{"formula": "cubic Y₄AsS₃", "sg": "Pm3̄m, no. 221", "xc": "DFT-r2SCAN", "g(EF) [per eV per atom]": 0.39}
{"formula": "tetragonal Au₅Mg₄Sc", "sg": "P4/mmm, no. 123", "xc": "DFT-r2SCAN", "g(EF) [per eV per atom]": 0.35}
{"formula": "VTeSe4", "sg": "P-1", "xc": "r2SCAN+rVV10", "g(EF) [per eV per atom]": 0.21}
{"formula": "tetragonal SnNi₉Si₂", "sg": "P4/mmm, no. 123", "xc": "DFT-r2SCAN", "g(EF) [per eV per atom]": 0.42}
{"formula": "orthorhombic NdTe₂Se", "sg": "Cmcm, no. 63", "xc": "r2SCAN+rVV10", "g(EF) [per eV per atom]": 0.16}
{"formula": "ZrIr4Zn2Ga", "sg": "P4/mmm", "xc": "DFT-r2SCAN", "g(EF) [per eV per atom]": 0.18}
{"formula": "Sr2AgBi2", "sg": "C2/m", "xc": "r2SCAN+rVV10", "g(EF) [per eV per atom]": 0.14}
{"formula": "orthorhombic WV₃", "sg": "Immm, no. 71", "xc": "DFT-r2SCAN", "g(EF) [per eV per atom]": 1.27}